Computed values

Formula & Symmetry & Case & Method & Density of electronic states g(E) within roughly 0.4 eV on either side of the Fermi level [states/eV per atom] \\
\hline
Au3Cu7 & P-1 & neutral Cu vacancy (site 4 of 4), 30-atom cell & HSE12 & 0.207 \\